niobium(III) iodide [Pmmn, orthorhombic], spin-restricted | r2SCAN+D4 | formation energy from the elements: -0.59 eV per atom
KLaO6Ti2 [I-42m, tetragonal] | r2SCAN+rVV10 | formation energy from the elements: -3.38 eV per atom